Computed values

compound; space group; theory; remark; formation energy from the elements [eV/atom]
chalcopyrite BCuSe2; -; WC; doubtful: it includes the strain energy of another functional's geometry; -0.09
AgCuS2SiTe2Zn; C2, monoclinic; N12; -; -0.24
La3NiInS7; P63; MACE-MPA-0 (machine-learned potential); not the ground state; -1.52
B2Ba2O6Sr; C2/m, monoclinic; SevenNet-l3i5+D3(BJ) (machine-learned potential); -; -2.90
AgCa2MgSr2; P-1, triclinic; MS-B86bl; doubtful: it includes the strain energy of another functional's geometry; -0.10
Co2LaRu; R3m, rhombohedral; SevenNet-l3i5 (machine-learned potential); -; -0.13
L12 CuPd3; -; HSE06 hybrid DFT; doubtful: it includes the strain energy of another functional's geometry; -0.12
AgMgSn; F-43m, cubic; PET-MAD-S 1.6 (machine-learned potential); -; -0.16
Cl6NbRb; R-3, rhombohedral; MS0; doubtful: it includes the strain energy of another functional's geometry; -1.59
AlAu10Ca2Ga; P-4m2, tetragonal; PET-OMAD-S (machine-learned potential); -; -0.46
Rb2MgHF3; Immm; DFT-LDA; doubtful: it includes the strain energy of another functional's geometry; -2.59
InNi8Sn2; Immm, orthorhombic; OFR2; doubtful: it includes the strain energy of another functional's geometry; -0.09
In4Sn4Bi3Sb; P3m1; GGA-PBEsol; -; 0.02
La2AgCu; Pmn21; BEEF-vdW; doubtful: it includes the strain energy of another functional's geometry; -0.21
NbTa4W11; P-4m2, tetragonal; rev-vdW-DF2; doubtful: it includes the strain energy of another functional's geometry; -0.09
BiSb5Se6Te3; Cm, monoclinic; r2SCAN+D3(BJ); -; -0.22
F6MoZn; R-3, rhombohedral; GAM; doubtful: it includes the strain energy of another functional's geometry; -2.43
Hf3Se6SnTe2; Cm, monoclinic; r2SCAN+D3(BJ); -; -1.12
BiNiTe; Pmn21, orthorhombic; rVV10; doubtful: it includes the strain energy of another functional's geometry; -0.11
CaSb2Ti; R3m, rhombohedral; GGA-PBEsol; -; -0.64
CdCs2HSb; P21/m, monoclinic; PET-OMat-S (machine-learned potential); -; -0.33
Ge6Ta2Ti; C222, orthorhombic; HSE06 hybrid DFT; doubtful: it includes the strain energy of another functional's geometry; -0.35
AlRh8; I4/mmm, tetragonal; GGA-PBEsol; -; -0.17
AlGa5Ti9; Cm, monoclinic; PET-OMat-S (machine-learned potential); -; -0.35